{"formula": "m-HfO₂", "case": "Liᵢ–In_Hf pair, charge +1, spin 1/2, about C1 symmetry, nucleus: O with 2 Hf at 2.07 to 2.11 Å, 1 In at 2.28 Å and 1 O at 2.33 Å, 2.33 Å from the atom with the most spin", "xc": "HSE06", "principal ¹⁷O hyperfine value (smallest in size) [MHz]": 18.2, "principal ¹⁷O hyperfine value (middle in size) [MHz]": 19.6, "principal ¹⁷O hyperfine value (largest in size) [MHz]": -192, "core-polarization part of the isotropic ¹⁷O hyperfine coupling [MHz]": 60.3}
{"formula": "theta-Al₂O₃", "case": "Mg_Al–Mg_Al pair, charge +1, spin 3/2, on the Al site with 4 O at a mean 1.77 Å and the Al site with 6 O at a mean 1.93 Å, about C1 symmetry, nucleus: O with 1 Al at 1.88 Å and 2 Mg at 1.91 to 2.06 Å, with the most spin", "xc": "HSE06", "principal ¹⁷O hyperfine value (smallest in size) [MHz]": 27.0, "principal ¹⁷O hyperfine value (middle in size) [MHz]": 27.4, "principal ¹⁷O hyperfine value (largest in size) [MHz]": -99.4, "core-polarization part of the isotropic ¹⁷O hyperfine coupling [MHz]": 35.5}